First-principles data

| compound | space group | system | functional | remark | volume [A^3/atom] |
|---|---|---|---|---|---|
| VTi3C4 | Cmmm | - | GFN1-xTB (tight binding) | - | 9.3 |
| CaZn3S2Se2 | Amm2 | - | PET-OMat-S (machine-learned potential) | - | 23.4 |
| BaNi2P4 | Immm | - | r2SCAN+SOC | - | 17.6 |
| monoclinic BaCaAg2AsP | C2/m | - | PET-MAD-S 1.6 (machine-learned potential) | - | 24.1 |
| monoclinic In2PAs | C2/m | - | PET-OMat-S (machine-learned potential) | - | 22.5 |
| orthorhombic PH2F3 | Cmcm | at p = 1 GPa | r2SCAN+D3(BJ) | doubtful: it relaxed to a cell whose proportions differ from the given one's by over 8% | 10.5 |
| Zr3Sc3Ru2Pd4 | I4/mmm | +0.8% biaxial strain in the (110) plane | r2SCAN | - | 17.9 |
| Pt4Ag | C2/m | - | PBEsol | - | 15.3 |
| tetragonal HfTaCd | P4/nmm | - | PBEsol | - | 19.7 |
| tetragonal Ag2HgSe4 | I4_1/a | - | rMS-RPBEl | - | 25.3 |
| rhombohedral SrThBr6 | R-3 | -1% equibiaxial strain in (0001) | r2SCAN | - | 37.6 |
| MoPt2-type WPt2 | - | at p = 12 GPa | PET-OMAD-S (machine-learned potential) | - | 14.4 |